r2SCAN run on Mg12PdCu6 in Im-3 finished: optical absorption per unit volume of a small spherical particle in water between 400 and 700 nm = 11 μm²/μm³, optical absorption per unit volume of a small spherical particle in water between 700 and 1350 nm = 1.7 μm²/μm³
r2SCAN run on SrCa2TeO6 in P21/c finished: calculated min. direct gap (incl. SOC) = 4.34 eV
r2SCAN run on Zr8FeIr3 in C222 finished: EFG tensor eigenvalue Vzz for Fe = -3.98 ×10²¹ V/m², asymmetry parameter of the electric field gradient at Fe = 0.05
r2SCAN run on SrAg2P2 in I4/mmm finished: EFG tensor eigenvalue Vzz for Sr = 0.17 ×10²¹ V/m², asymmetry parameter of the electric field gradient at Sr = 0.00, magnitude of the Sr quadrupole coupling constant = 1.22 MHz, highest Sr NQR frequency = 0.204 MHz, EFG tensor eigenvalue Vzz for Ag = -1.69 ×10²¹ V/m², asymmetry parameter of the electric field gradient at Ag = 0.00
r2SCAN run on Rb2AuH3 in C2/c finished: minimum Au–H interatomic distance = 1.67 Å, minimum Rb–H interatomic distance = 2.84 Å
r2SCAN run on SrCaAgSi3 in Fmmm finished: (ρλ)_max (worst transport axis) = 126 ×10⁻¹⁶ Ω m²
r2SCAN+rVV10 run on PtC10N2H8Cl4 in P-1 finished: C 2p orbital occupancy per atom = 2.8, barycentre of the filled part of the C 2p band referenced to the valence band edge Ev = -5.80 eV, Cl 3p orbital occupancy per atom = 5.3, barycentre of the filled part of the Cl 3p band referenced to the valence band edge Ev = -2.86 eV
r2SCAN + spin-orbit coupling run on Y2In2SeS3 in P3m1 finished: VB spin splitting = 0.00 meV, conduction band spin-splitting energy = 38 meV
r2SCAN run on Y4W2Al3C3 in C2/c finished: electronic density of states at the Fermi level N(EF) = 0.45 per eV per atom
r2SCAN run on Ca2RhSn8 in P4/mmm finished: DOS at EF with SOC = 0.26 per eV per atom
r2SCAN run on Mn3Al4 in C2/m finished: plasma energy = 3.12 eV, Fermi velocity vF (rms) = 3.20 ×10⁵ m/s, electrical resistivity times electron MFP = 18.1 ×10⁻¹⁶ Ω m², minimum plasma frequency = 2.19 eV, ωp,max = 3.89 eV, ρλ product along the best axis = 12.3 ×10⁻¹⁶ Ω m²
r2SCAN run on ZrTiIr2Bi2 in Pm finished: calculated bandgap = 0.7 eV
r2SCAN+rVV10 run on Fr2LiLuI6 in Fm-3m finished: volume per atom = 41 A^3/atom
r2SCAN run on monoclinic CuF2 finished: electron effective mass m* = 5.40 m_0
r2SCAN+rVV10 run on C18H28Cl4N4O10S2Zn in P-1 finished: stiffness coefficient c44 = 8.9 GPa, stiffness coefficient c55 = 7.4 GPa, stiffness coefficient c66 = 4.8 GPa, stiffness coefficient c14 = -3.1 GPa, stiffness coefficient c15 = -7.1 GPa, stiffness coefficient c16 = 0.4 GPa
r2SCAN run on TiMnPtAl in F-43m finished: E_coh with spin-orbit coupling = 4.86 eV per atom
r2SCAN run on Hf4ZnSnC2 in P-6m2 finished: mean atoms-in-molecules (AIM) charge on Hf = 1.64 e, mean atoms-in-molecules (AIM) charge on Zn = -1.06 e, mean atoms-in-molecules (AIM) charge on Sn = -0.97 e, mean atoms-in-molecules (AIM) charge on C = -2.27 e
r2SCAN run on CaGaSi in I41md finished: 450 nm reflectance = 40 %, 550 nm reflectance = 39 %, 633 nm reflectance = 37 %, 650 nm reflectance = 38 %
r2SCAN run on La2CoRh4P3 in P-4m2 finished: site-projected magnetic moment of Co = 2.08 Bohr magnetons
r2SCAN run on Ni5SbAs in P4/mmm finished: formation energy = -0.2 eV per atom
r2SCAN+rVV10 run on CsTl2BrF2 in P21/m finished: minimum Tl–F interatomic distance = 2.39 Å, minimum Cs–F interatomic distance = 2.91 Å, minimum Tl–Br interatomic distance = 3.11 Å
r2SCAN+rVV10 run on RbPtPaSe3 in Cmcm finished: electron effective mass m* = 12.00 m_0
r2SCAN+rVV10 run on Ca2Rh in I4/mmm finished: optical absorption per unit volume of a small spherical particle in water between 400 and 700 nm = 42 μm²/μm³, optical absorption per unit volume of a small spherical particle in water between 700 and 1350 nm = 8.3 μm²/μm³
r2SCAN run on Ir2Al5 in P63/mmc finished: mean atoms-in-molecules (AIM) charge on Ir = -4.87 e, mean atoms-in-molecules (AIM) charge on Al = 1.95 e
r2SCAN run on TiW3 in Fm-3m finished: real part ε1 of the complex permittivity for 633 nm light = 1.2, imaginary dielectric function ε2(633 nm) = 21
r2SCAN+rVV10 run on Ba6Bi2AsSe in P21/c finished: minimum Ba–As interatomic distance = 3.16 Å, minimum Ba–Se interatomic distance = 3.21 Å, minimum Ba–Bi interatomic distance = 3.55 Å
r2SCAN+rVV10 run on C3H7ClN8 in P-1 finished: me* (11° from [100]) = 2.3 m_0, electron effective mass at 18° from the normal to the ac plane = 12 m_0, electron effective mass at 16° from c* = 20 m_0
r2SCAN+rVV10 run on C2H6N8O3 in P-1 finished: minimum H–N interatomic distance = 1.01 Å, minimum O–N interatomic distance = 1.22 Å, shortest N–N bond length = 1.32 Å, minimum C–N interatomic distance = 1.33 Å
r2SCAN run on CaPdAl3 in Pnma finished: orbital-resolved DOS at EF for Ca 3d (eV⁻¹ per Ca atom) = 0.28, orbital-resolved DOS at EF for Pd 4d (eV⁻¹ per Pd atom) = 0.12, orbital-resolved DOS at EF for Al 3p (eV⁻¹ per Al atom) = 0.28
r2SCAN run on NiZn4 in I4/m finished: orbital-resolved DOS at EF for Ni 3d (eV⁻¹ per Ni atom) = 0.32, orbital-resolved DOS at EF for Zn 3d (eV⁻¹ per Zn atom) = 0.005
r2SCAN+rVV10 run on MnVSe4 in P2/m finished: minimum Mn–Se interatomic distance = 2.47 Å, minimum V–Se interatomic distance = 2.50 Å
r2SCAN run on IrNb3Te6 in P6322 finished: calculated bandgap = 0.0 eV